Simulation summary

1. (H<sub>3</sub>O)<sub>8</sub>HgSn<sub>3</sub>Cl<sub>24</sub>·32H<sub>2</sub>O (P-1): r2SCAN+rVV10 (remark: the magnetic order is undecided) highest magnetic moment on any atom 0.31 μ_B, saturation magnetic polarisation J<sub>s</sub> 0.01 T
2. Y<sub>26</sub>Ni<sub>5</sub>Co<sub>9</sub>Si<sub>13</sub>I<sub>25</sub> (R3): DFT (r2SCAN) (remark: the magnetic order is undecided) highest magnetic moment on any atom 0.82 μ_B, saturation magnetic polarisation J<sub>s</sub> 0.03 T, absolute value of the spin polarization at E<sub>F</sub> 53 %, energy by which FM order is favored over the best competing order 0.0 meV per magnetic atom
3. strontium copper iridium oxide Sr<sub>7</sub>CuIr<sub>16</sub>O<sub>48</sub> (C2): DFT (r2SCAN) highest magnetic moment on any atom 0.73 μ_B, saturation magnetic polarisation J<sub>s</sub> 0.01 T
4. CoRuAlSi (P4/nmm): DFT (r2SCAN) (remark: the magnetic order is undecided) highest magnetic moment on any atom 0.70 μ_B, saturation magnetic polarisation J<sub>s</sub> 0.12 T, absolute value of the spin polarization at E<sub>F</sub> 23 %, energy by which FM order is favored over the best competing order 2.5 meV per magnetic atom
5. BaCuO2 (Cmcm): r2SCAN+U+rVV10 highest magnetic moment on any atom 0.55 μ_B, saturation magnetic polarisation J<sub>s</sub> 0.00 T, energy by which FM order is favored over the best competing order -170 meV per magnetic atom
6. tungsten manganese germanide WMn<sub>4</sub>Ge<sub>4</sub> (I4/m): DFT (r2SCAN) highest magnetic moment on any atom 3.20 μ_B, saturation magnetic polarisation J<sub>s</sub> 0.00 T, absolute value of the spin polarization at E<sub>F</sub> 0.00 %, energy by which FM order is favored over the best competing order -46 meV per magnetic atom
7. CoB (Cmcm): DFT (r2SCAN) (remark: the magnetic order is undecided) highest magnetic moment on any atom 0.24 μ_B, saturation magnetic polarisation J<sub>s</sub> 0.00 T, absolute value of the spin polarization at E<sub>F</sub> 0.00 %, energy by which FM order is favored over the best competing order -0.3 meV per magnetic atom
8. Ta<sub>41</sub>Sb<sub>8</sub>Se<sub>8</sub> (P4/mmm): DFT (r2SCAN) (remark: the magnetic order is undecided) highest magnetic moment on any atom 0.70 μ_B, saturation magnetic polarisation J<sub>s</sub> 0.00 T, absolute value of the spin polarization at E<sub>F</sub> 0.00 %, energy by which FM order is favored over the best competing order -3 meV per magnetic atom
9. manganese iron silicide MnFeSi (Pnma): DFT (r2SCAN) highest magnetic moment on any atom 3.14 μ_B, saturation magnetic polarisation J<sub>s</sub> 1.60 T, absolute value of the spin polarization at E<sub>F</sub> 42 %, energy by which FM order is favored over the best competing order 129.4 meV per magnetic atom
10. Na<sub>2</sub>LaNiGa<sub>2</sub>Al<sub>19</sub>O<sub>35</sub> (P-1): DFT (r2SCAN) highest magnetic moment on any atom 1.63 μ_B, saturation magnetic polarisation J<sub>s</sub> 0.00 T, energy by which FM order is favored over the best competing order -2.1 meV per magnetic atom
11. K<sub>2</sub>LiMgMnO<sub>4</sub> (Fddd): r2SCAN+U highest magnetic moment on any atom 3.23 μ_B, saturation magnetic polarisation J<sub>s</sub> 0.00 T, energy by which FM order is favored over the best competing order -6 meV per magnetic atom
12. titanium tin tungsten oxide Ti<sub>4</sub>Sn<sub>11</sub>WO<sub>32</sub> (Fmm2): r2SCANh highest magnetic moment on any atom 0.64 μ_B, saturation magnetic polarisation J<sub>s</sub> 0.00 T